Simulation summary

Formula	Symmetry	System	Theory	Remark	Result
TiMn$_{2}$Co$_{6}$As$_{6}$	R$\bar{3}$	-	SevenNet-l3i5 (machine-learned potential)	-	bulk modulus 79 GPa
VTeI	P21/m	sheet, 2 layers	HSE06+D3	-	calculated band gap 1.1 eV
CuZrP$_{2}$(100) slab	P4/nmm	5.3-Å-thick slab	HSE06 hybrid DFT	doubtful: it includes the strain energy of another functional's geometry	surface energy 1.6 J/m²
La$_{3}$Pt$_{3}$InGaSn	Pm	-	HSE06 hybrid DFT	-	volume 23 Å³ per atom
Co$_{2}$NiAl$_{3}$	P4/mmm	neutral vacancy on the Al sublattice (next to 4 Co and 4 Ni), 24-atom supercell	vdW-DF-cx	-	density of states within about 0.4 eV of the Fermi level 0.498 states/eV per atom
Ti$_{3}$Ta$_{3}$C$_{4}$Si$_{2}$	P$\bar{3}$m1	neutral vacancy on the C sublattice (site 2 of 2), pure-element reservoirs, 48-atom supercell	MACE-MPA-0 (machine-learned potential)	-	formation energy 2.2 eV
Sr3AlO4H	I4/mcm	neutral Sr vacancy (10-fold site), 36-atom cell	r2SCAN+D4	doubtful: the moment doesn't fit the electron count, so bands are partly filled on this k-mesh	calculated widest gap near the Fermi level 5.377 eV; calculated gap between filled and empty levels 0.000 eV
ordered W$_{0.5}$Mo$_{0.5}$Al(110) slab	P4mm	11.4-Å-thick slab	HSE06 hybrid DFT	-	calculated band gap 0.0 eV
rock-salt BaTe	-	-	DFT (PBEsol)	-	calculated band gap 1.5 eV
V$_{2}$CrMn	Fm$\bar{3}$m	-	vdW-DF2	-	density of states within about 0.2 eV of the Fermi level 0.713 states/eV per atom; mean Fermi velocity 4.203 10⁵ m/s
SrAuBi(11$\bar{2}$0) slab	P6$_{3}$mc	7.2-Å-thick slab	r2SCAN meta-GGA	doubtful: it includes the strain energy of another functional's geometry	surface energy 0.7 J/m²
Ru$_{6}$CuIr$_{2}$Co$_{6}$	Cm	-	DFT (PBEsol)	not the ground state	density of states within about 0.4 eV of the Fermi level 1.323 states/eV per atom; spin polarisation near the Fermi level -9.02 %; largest spin moment on one atom 1.258 μB; energy of mixing from Ru2IrCo2 and Ru2CuCo2 in the R3m structure 8.756 meV/atom